Formula	Case	Theory	Remark	ΔE_uptake of the ligand [eV]
fluorinated m-HfO2(-111) with 18.3 F/nm²	reaction Hf(NMe2)2* + F* + HNMe2(g) → Hf(NMe2)3* + HF(g) at a top Hf atom (originally bonded to 6 F; already out on the surface, 6.3 Å from its lattice site), on a reconstructed surface, cell area 1.31 nm²	HSE06-D3(BJ)//r2SCAN+rVV10	not checked against measurements; includes a rearrangement of the surface; the last uptake includes an O atom's return to its site; the surface has many rebuilt forms, and lower ones may exist; the surface is metastable, as it has a lower form	1.16
glassy ZrF4	reaction ZrI* + F* + SiI4(g) → ZrI2* + SiFI3(g) at a top Zr atom (originally bonded to 6 F), 1.39 nm^2 surface supercell	HSE06-D3(BJ)//r2SCAN+rVV10	not checked against measurements; one site of one small amorphous model	0.04
GaF3(01-12) at its fivefold site	reaction GaBr* + F* + HBr(g) → GaBr2* + HF(g) at a top Ga atom (originally bonded to 5 F), 2.01 nm² cell	rev-vdW-DF2//r2SCAN+rVV10	not checked against measurements; a state may be metastable	0.14
(-111) surface of HfF4	reaction Hf(acac)2* + F* + Sn(acac)2(g) → Hf(acac)3* + SnF(acac)(g) at a top Hf atom (originally bonded to 6 F), 1.78 nm^2 surface supercell	rev-vdW-DF2//r2SCAN+rVV10	not checked against measurements; a state may be metastable	0.43